Relaxed structures from a DFT study of Co(CH2CHCH2)(CO)3 adsorbed on Si-terminated CoSi2(111) precovered with 16.1 Si per nm²

They can include metastable forms and reference structures, such as a clean host or a free molecule. Learned potentials proposed many of the starting structures, and made any amorphous part.

A slab (C6Co49H5O3Si120), relaxed in rev-vdW-DF2 with the first 72 atoms held:
183
Lattice="13.1029 0 0 -6.5515 11.3475 0 0 0 32.5" pbc="T T F"
Si 4.368 0 6
Si 10.919 0 6
Si 1.092 1.891 6
Si 7.643 1.891 6
Si -2.184 3.783 6
Si 4.368 3.783 6
Si 1.092 5.674 6
Si 7.643 5.674 6
Si -2.184 7.565 6
Si 4.368 7.565 6
Si -5.46 9.456 6
Si 1.092 9.456 6
Co 2.184 0 6.772
Co 8.735 0 6.772
Co -1.092 1.891 6.772
Co 5.46 1.891 6.772
Co 2.184 3.783 6.772
Co 8.735 3.783 6.772
Co -1.092 5.674 6.772
Co 5.459 5.674 6.772
Co -4.368 7.565 6.772
Co 2.184 7.565 6.772
Co -1.092 9.456 6.772
Co 5.459 9.456 6.772
Si 0 0 7.544
Si 6.551 0 7.544
Si 3.276 1.891 7.544
Si 9.827 1.891 7.544
Si 0 3.783 7.544
Si 6.551 3.783 7.544
Si -3.276 5.674 7.544
Si 3.276 5.674 7.544
Si 0 7.565 7.544
Si 6.551 7.565 7.544
Si -3.276 9.456 7.544
Si 3.276 9.456 7.544
Si 2.184 0 9.088
Si 8.735 0 9.088
Si -1.092 1.891 9.088
Si 5.46 1.891 9.088
Si 2.184 3.783 9.088
Si 8.735 3.783 9.088
Si -1.092 5.674 9.088
Si 5.459 5.674 9.088
Si -4.368 7.565 9.088
Si 2.184 7.565 9.088
Si -1.092 9.456 9.088
Si 5.459 9.456 9.088
Co 0 0 9.861
Co 6.551 0 9.861
Co 3.276 1.891 9.861
Co 9.827 1.891 9.861
Co 0 3.783 9.861
Co 6.551 3.783 9.861
Co -3.276 5.674 9.861
Co 3.276 5.674 9.861
Co 0 7.565 9.861
Co 6.551 7.565 9.861
Co -3.276 9.456 9.861
Co 3.276 9.456 9.861
Si 4.368 0 10.633
Si 10.919 0 10.633
Si 1.092 1.891 10.633
Si 7.643 1.891 10.633
Si -2.184 3.783 10.633
Si 4.368 3.783 10.633
Si 1.092 5.674 10.633
Si 7.643 5.674 10.633
Si -2.184 7.565 10.633
Si 4.368 7.565 10.633
Si -5.46 9.456 10.633
Si 1.092 9.456 10.633
Si 3.27 1.892 12.178
Si 9.832 1.886 12.176
Si -0.009 3.778 12.179
Si 6.553 3.786 12.177
Si 3.269 5.68 12.175
Si 9.825 5.669 12.178
Si -0.002 7.558 12.178
Si 6.555 7.567 12.179
Si -3.278 9.449 12.175
Si 3.279 9.449 12.178
Si -6.55 11.344 12.178
Si 0.001 11.344 12.176
Co 7.652 1.893 12.938
Co 4.363 3.793 12.935
Co -2.187 7.558 12.947
Co 1.092 9.452 12.942
Co -2.192 11.341 12.936
Co 4.373 11.342 12.947
Co 1.09 1.888 12.951
Co 10.911 3.779 12.959
Co 1.087 5.668 12.953
Co 7.644 5.674 12.954
Co 4.373 7.562 12.956
Co -5.456 9.458 12.959
Si 5.461 1.888 13.673
Si 12.005 1.888 13.718
Si 2.174 3.784 13.715
Si 8.736 3.783 13.731
Si -1.096 5.668 13.723
Si 5.462 5.681 13.721
Si -4.365 7.568 13.721
Si 2.183 7.561 13.709
Si -1.091 9.447 13.702
Si 5.463 9.454 13.725
Si -4.37 11.346 13.73
Si 2.189 11.339 13.702
Si 1.055 1.884 15.242
Si 7.666 1.86 15.222
Si 4.347 3.804 15.209
Si 7.655 5.694 15.244
Si 1.091 9.444 15.241
Si -2.183 11.303 15.221
Si 10.904 3.775 15.264
Si 1.084 5.662 15.256
Si -2.188 7.55 15.25
Si 4.371 7.557 15.259
Si -5.457 9.458 15.265
Si 4.37 11.337 15.25
Co 5.458 1.874 16
Co 2.181 7.557 16.043
Co -1.095 9.44 16.048
Co 2.187 11.336 16.048
Co 2.188 0.009 16.103
Co 11.998 1.883 16.068
Co 2.183 3.766 16.086
Co 8.714 3.775 16.105
Co -1.099 5.66 16.067
Co 5.462 5.659 16.096
Co -4.366 7.565 16.07
Co 5.465 9.449 16.069
Si 3.291 1.889 16.549
Si 6.535 3.76 16.545
Si 0.003 11.33 16.746
Si 13.099 -0.001 16.803
Si 9.818 1.881 16.8
Si -0.008 3.774 16.796
Si 3.267 5.674 16.79
Si 9.824 5.672 16.804
Si -0.003 7.555 16.777
Si 6.556 7.565 16.8
Si 3.278 9.449 16.777
Si -3.272 9.456 16.8
Si 5.461 1.855 18.277
Si 2.184 0.005 18.445
Si 11.998 1.887 18.393
Si 2.176 3.785 18.415
Si 8.722 3.773 18.446
Si -1.098 5.669 18.396
Si 5.432 5.686 18.43
Si 2.151 7.6 18.36
Si 8.726 7.561 18.396
Si -1.103 9.433 18.369
Si 5.448 9.45 18.397
Si 2.188 11.334 18.369
Si 6.487 3.741 19.335
Si 3.334 1.914 19.369
Si 9.823 1.863 19.437
Si -0.021 3.777 19.432
Si -3.275 5.681 19.435
Si 3.219 5.733 19.389
Si -0.012 7.564 19.426
Si 6.548 7.577 19.442
Si -3.271 9.437 19.432
Si 3.263 9.455 19.426
Si -0.003 11.325 19.368
Si 6.527 11.343 19.431
H 4.143 4.202 21.149
C 6.109 3.257 21.178
C 3.771 2.078 21.252
H 6.563 2.263 21.312
C 4.641 3.289 21.502
H 4.249 1.136 21.567
H 2.816 2.172 21.795
H 6.694 4.03 21.788
Co 5.513 3.728 23.259
C 4.556 5.209 23.401
O 3.872 6.122 23.58
C 5.062 2.188 23.991
C 6.793 4.145 24.42
O 4.688 1.244 24.543
O 7.623 4.409 25.173

A slab (C6Co49H5O3Si120), relaxed in rev-vdW-DF2 with the first 72 atoms held:
183
Lattice="13.1029 0 0 -6.5515 11.3475 0 0 0 32.5" pbc="T T F"
Si 4.368 0 6
Si 10.919 0 6
Si 1.092 1.891 6
Si 7.643 1.891 6
Si -2.184 3.783 6
Si 4.368 3.783 6
Si 1.092 5.674 6
Si 7.643 5.674 6
Si -2.184 7.565 6
Si 4.368 7.565 6
Si -5.46 9.456 6
Si 1.092 9.456 6
Co 2.184 0 6.772
Co 8.735 0 6.772
Co -1.092 1.891 6.772
Co 5.46 1.891 6.772
Co 2.184 3.783 6.772
Co 8.735 3.783 6.772
Co -1.092 5.674 6.772
Co 5.459 5.674 6.772
Co -4.368 7.565 6.772
Co 2.184 7.565 6.772
Co -1.092 9.456 6.772
Co 5.459 9.456 6.772
Si 0 0 7.544
Si 6.551 0 7.544
Si 3.276 1.891 7.544
Si 9.827 1.891 7.544
Si 0 3.783 7.544
Si 6.551 3.783 7.544
Si -3.276 5.674 7.544
Si 3.276 5.674 7.544
Si 0 7.565 7.544
Si 6.551 7.565 7.544
Si -3.276 9.456 7.544
Si 3.276 9.456 7.544
Si 2.184 0 9.088
Si 8.735 0 9.088
Si -1.092 1.891 9.088
Si 5.46 1.891 9.088
Si 2.184 3.783 9.088
Si 8.735 3.783 9.088
Si -1.092 5.674 9.088
Si 5.459 5.674 9.088
Si -4.368 7.565 9.088
Si 2.184 7.565 9.088
Si -1.092 9.456 9.088
Si 5.459 9.456 9.088
Co 0 0 9.861
Co 6.551 0 9.861
Co 3.276 1.891 9.861
Co 9.827 1.891 9.861
Co 0 3.783 9.861
Co 6.551 3.783 9.861
Co -3.276 5.674 9.861
Co 3.276 5.674 9.861
Co 0 7.565 9.861
Co 6.551 7.565 9.861
Co -3.276 9.456 9.861
Co 3.276 9.456 9.861
Si 4.368 0 10.633
Si 10.919 0 10.633
Si 1.092 1.891 10.633
Si 7.643 1.891 10.633
Si -2.184 3.783 10.633
Si 4.368 3.783 10.633
Si 1.092 5.674 10.633
Si 7.643 5.674 10.633
Si -2.184 7.565 10.633
Si 4.368 7.565 10.633
Si -5.46 9.456 10.633
Si 1.092 9.456 10.633
Si 6.55 0 12.177
Si 3.272 1.891 12.177
Si 9.826 1.895 12.177
Si -0.001 3.788 12.179
Si 6.546 3.783 12.177
Si 3.272 5.672 12.178
Si 9.822 5.671 12.178
Si -0.005 7.561 12.176
Si 6.552 7.553 12.18
Si 3.276 9.449 12.178
Si -3.279 9.452 12.177
Si -6.544 11.344 12.176
Co 10.925 -0.001 12.929
Co 1.092 1.894 12.948
Co 7.642 1.899 12.945
Co 4.362 3.784 12.946
Co -2.189 7.559 12.947
Co 4.364 7.559 12.95
Co 1.09 9.448 12.942
Co -2.186 11.346 12.943
Co 10.915 3.787 12.951
Co 1.092 5.679 12.961
Co 7.645 5.662 12.963
Co 7.644 9.448 12.95
Si 8.732 0 13.685
Si -1.086 1.897 13.702
Si 5.45 1.892 13.705
Si 2.182 3.785 13.723
Si 8.735 3.782 13.742
Si -1.091 5.679 13.721
Si 5.46 5.665 13.72
Si 2.183 7.563 13.734
Si 8.733 7.558 13.724
Si 5.466 9.448 13.705
Si -1.101 9.453 13.705
Si -4.369 11.345 13.71
Si 1.092 1.891 15.249
Si 7.606 1.894 15.232
Si -2.175 3.804 15.241
Si 4.355 3.781 15.25
Si 4.378 7.529 15.241
Si 1.053 9.439 15.228
Si -2.197 11.342 15.244
Si 4.394 11.339 15.2
Si 1.092 5.683 15.267
Si 7.646 5.65 15.271
Si -2.196 7.554 15.25
Si 7.641 9.443 15.252
Co 5.445 1.892 16.05
Co -1.107 9.445 16.049
Co -4.376 11.341 16.049
Co 2.175 11.339 16.023
Co 12.007 1.885 16.055
Co 2.175 3.786 16.067
Co 8.744 3.753 16.127
Co -1.094 5.677 16.07
Co 5.459 5.658 16.07
Co 8.727 7.549 16.068
Co 2.192 7.579 16.11
Co 5.451 9.447 16.064
Si 9.833 1.864 16.551
Si 3.277 9.47 16.557
Si -0.023 11.344 16.746
Si 3.263 1.89 16.78
Si -0.005 3.784 16.786
Si 6.545 3.77 16.806
Si 3.275 5.672 16.806
Si 9.827 5.67 16.81
Si -0.004 7.569 16.802
Si 6.546 7.555 16.79
Si -3.289 9.449 16.78
Si 6.553 11.342 16.779
Si 2.129 11.329 18.305
Si 5.418 1.899 18.371
Si 12.005 1.876 18.367
Si 2.16 3.772 18.395
Si -1.109 5.667 18.396
Si 5.442 5.662 18.396
Si 8.712 7.558 18.396
Si -1.135 9.433 18.371
Si 5.447 9.455 18.382
Si -4.364 11.339 18.371
Si 8.717 3.762 18.474
Si 2.174 7.578 18.455
Si 9.817 1.804 19.346
Si 3.25 1.882 19.427
Si -0.024 3.773 19.425
Si 6.503 3.769 19.447
Si 3.26 5.652 19.432
Si 9.814 5.685 19.44
Si -0.04 7.563 19.434
Si 6.528 7.555 19.426
Si -3.302 9.448 19.428
Si 3.268 9.523 19.381
Si -6.536 11.339 19.395
Si -0.062 11.339 19.353
C 10.057 1.225 21.2
H 8.247 0.014 21.262
H 11.148 1.109 21.304
C 3.341 9.971 21.279
H 4.4 9.893 21.578
C 2.749 11.329 21.568
H 9.711 2.128 21.805
H 2.782 9.186 21.814
Co 9.446 0.951 23.324
C 7.69 0.892 23.519
O 6.561 0.769 23.727
C 4.026 11.128 24.003
C 9.777 2.259 24.482
O 4.67 10.325 24.527
O 9.993 3.105 25.231

A slab (C6Co49H5O3Si120), relaxed in rev-vdW-DF2 with the first 72 atoms held:
183
Lattice="13.1029 0 0 -6.5515 11.3475 0 0 0 32.5" pbc="T T F"
Si 4.368 0 6
Si 10.919 0 6
Si 1.092 1.891 6
Si 7.643 1.891 6
Si -2.184 3.783 6
Si 4.368 3.783 6
Si 1.092 5.674 6
Si 7.643 5.674 6
Si -2.184 7.565 6
Si 4.368 7.565 6
Si -5.46 9.456 6
Si 1.092 9.456 6
Co 2.184 0 6.772
Co 8.735 0 6.772
Co -1.092 1.891 6.772
Co 5.46 1.891 6.772
Co 2.184 3.783 6.772
Co 8.735 3.783 6.772
Co -1.092 5.674 6.772
Co 5.459 5.674 6.772
Co -4.368 7.565 6.772
Co 2.184 7.565 6.772
Co -1.092 9.456 6.772
Co 5.459 9.456 6.772
Si 0 0 7.544
Si 6.551 0 7.544
Si 3.276 1.891 7.544
Si 9.827 1.891 7.544
Si 0 3.783 7.544
Si 6.551 3.783 7.544
Si -3.276 5.674 7.544
Si 3.276 5.674 7.544
Si 0 7.565 7.544
Si 6.551 7.565 7.544
Si -3.276 9.456 7.544
Si 3.276 9.456 7.544
Si 2.184 0 9.088
Si 8.735 0 9.088
Si -1.092 1.891 9.088
Si 5.46 1.891 9.088
Si 2.184 3.783 9.088
Si 8.735 3.783 9.088
Si -1.092 5.674 9.088
Si 5.459 5.674 9.088
Si -4.368 7.565 9.088
Si 2.184 7.565 9.088
Si -1.092 9.456 9.088
Si 5.459 9.456 9.088
Co 0 0 9.861
Co 6.551 0 9.861
Co 3.276 1.891 9.861
Co 9.827 1.891 9.861
Co 0 3.783 9.861
Co 6.551 3.783 9.861
Co -3.276 5.674 9.861
Co 3.276 5.674 9.861
Co 0 7.565 9.861
Co 6.551 7.565 9.861
Co -3.276 9.456 9.861
Co 3.276 9.456 9.861
Si 4.368 0 10.633
Si 10.919 0 10.633
Si 1.092 1.891 10.633
Si 7.643 1.891 10.633
Si -2.184 3.783 10.633
Si 4.368 3.783 10.633
Si 1.092 5.674 10.633
Si 7.643 5.674 10.633
Si -2.184 7.565 10.633
Si 4.368 7.565 10.633
Si -5.46 9.456 10.633
Si 1.092 9.456 10.633
Si 0 0 12.177
Si 3.277 1.89 12.177
Si 9.827 1.89 12.178
Si -0.001 3.783 12.178
Si 6.552 3.781 12.177
Si 3.276 5.675 12.177
Si 9.823 5.673 12.178
Si -0.002 7.565 12.178
Si 6.55 7.565 12.177
Si -3.276 9.455 12.178
Si 3.276 9.456 12.176
Si 0.002 11.342 12.178
Co 10.92 0 12.948
Co 1.092 1.891 12.947
Co 7.644 1.89 12.946
Co -2.185 3.782 12.948
Co 4.369 3.784 12.944
Co 1.092 5.676 12.945
Co -2.185 7.565 12.947
Co -5.459 9.456 12.947
Co -2.183 11.346 12.948
Co 7.64 5.673 12.952
Co 4.367 7.566 12.95
Co 1.094 9.452 12.954
Si 2.185 0 13.715
Si 8.736 -0.001 13.714
Si -1.092 1.892 13.715
Si 5.463 1.887 13.71
Si 2.183 3.781 13.707
Si 8.734 3.782 13.716
Si -1.096 5.674 13.711
Si 5.462 5.675 13.72
Si -4.368 7.565 13.716
Si 2.184 7.567 13.724
Si -1.092 9.454 13.717
Si 5.462 9.46 13.713
Si 1.089 1.884 15.248
Si 7.643 1.889 15.248
Si 4.379 3.759 15.234
Si 1.066 5.671 15.235
Si -2.187 7.563 15.249
Si 4.379 7.584 15.241
Si -5.458 9.456 15.25
Si 10.919 0 15.251
Si 10.914 3.782 15.25
Si 7.64 5.673 15.255
Si 1.094 9.451 15.257
Si -2.181 11.342 15.25
Co 8.735 0 16.052
Co -1.093 1.893 16.056
Co 5.462 1.887 16.056
Co 2.182 3.778 16.051
Co 8.73 3.781 16.057
Co -1.096 5.673 16.057
Co 5.454 5.672 16.077
Co 2.186 7.555 16.084
Co 8.733 7.564 16.055
Co -1.09 9.45 16.058
Co 5.463 9.459 16.059
Co -4.365 11.346 16.055
Si 3.273 5.664 16.578
Si 0.003 0.005 16.783
Si 3.279 1.889 16.779
Si 9.827 1.893 16.782
Si -0.003 3.784 16.78
Si 6.552 3.779 16.79
Si 9.824 5.674 16.783
Si -0.003 7.563 16.792
Si 6.554 7.569 16.785
Si -3.274 9.456 16.784
Si 3.279 9.461 16.782
Si 0.002 11.345 16.782
Si 8.727 0.011 18.376
Si 5.46 1.882 18.379
Si 12.004 1.884 18.381
Si 2.174 3.766 18.367
Si 8.737 3.779 18.382
Si -1.102 5.67 18.38
Si 5.466 5.67 18.402
Si -4.359 7.564 18.379
Si 2.173 7.567 18.412
Si -1.098 9.457 18.383
Si 5.464 9.459 18.383
Si -4.372 11.338 18.38
Si 3.268 5.661 19.347
Si 0 0.001 19.422
Si 3.275 1.877 19.407
Si 9.824 1.89 19.42
Si -0.013 3.776 19.41
Si 6.559 3.766 19.421
Si 9.822 5.67 19.422
Si -0.024 7.565 19.425
Si 6.567 7.574 19.41
Si -3.278 9.454 19.42
Si 3.276 9.476 19.392
Si -0.002 11.343 19.421
C 3.228 5.464 21.289
H 3.661 4.465 21.463
H 2.154 5.435 21.546
H 5.049 6.544 21.915
C 3.959 6.553 21.999
H 2.261 7.916 22.065
C 3.298 7.746 22.37
H 3.872 8.652 22.573
Co 3.33 6.413 23.941
C 3.601 4.704 24.386
O 3.821 3.611 24.682
C 1.872 7.04 24.79
C 4.738 7.073 24.768
O 5.649 7.505 25.33
O 0.977 7.483 25.364
